a free-standing (010) film of 6 cation layers cut from antipolar orthorhombic (Pbca) Hf0.5Zr0.5O2, indexed on a 10.0 × 5.2 × 5.1 Å cell, Hf and Zr in alternate planes, with 2 HF taken up on each face per 51 Å² cell
functional: r2SCAN+rVV10
remark: not checked against measurements; sensitive to the arrangement of H
average Bader charge per cation in cation layer 1 from the higher-E_vac surface: 2.68 e
average Bader charge per cation in cation layer 2 from the higher-E_vac surface: 2.67 e
average Bader charge per cation in cation layer 3 from the higher-E_vac surface: 2.67 e
average Bader charge per cation in cation layer 4 from the higher-E_vac surface: 2.67 e
average Bader charge per cation in cation layer 5 from the higher-E_vac surface: 2.67 e
average Bader charge per cation in cation layer 6 from the higher-E_vac surface: 2.67 e